{"compound": "ordered In0.5Al0.5Se (001)", "space_group": "C2/c, no. 15", "system": "17.2 Å slab", "method": "DFT-PBEsol", "ionization potential [eV]": 4.5}
{"compound": "Ag2HgGeS2Se2 (110)", "space_group": "Fmm2, no. 42", "system": "5.8 Å slab", "method": "DFT-PBEsol", "ionization potential [eV]": 5.8}
{"compound": "HgSnS", "space_group": "P21/m", "system": "(010) surface, 9.9 Å film", "method": "rMS-RPBEl", "ionization potential [eV]": 4.0}
{"compound": "dicalcium plumbide (Ca2Pb)", "space_group": "Pnma, no. 62", "system": "(100) facet, 18.4 Å slab", "method": "DFT-r2SCAN", "ionization potential [eV]": 2.6}
{"compound": "ordered CdS0.4Se0.6 (11-20)", "space_group": "R3m, no. 160", "system": "8.5 Å slab", "method": "DFT-PBEsol", "ionization potential [eV]": 5.8}
{"compound": "Ba2MgB2S6 (100)", "space_group": "C2/m, no. 12", "system": "9.9 Å slab", "method": "MGGAC", "ionization potential [eV]": 4.7}
{"compound": "In4AlP4As (100)", "space_group": "I-4m2, no. 119", "system": "4.1 Å slab", "method": "DFT-HSE06", "ionization potential [eV]": 5.6}
{"compound": "ZnTa2O6", "space_group": "P42/mnm", "system": "(100) surface, 9.5 Å film", "method": "DFT-PBEsol", "ionization potential [eV]": 7.7}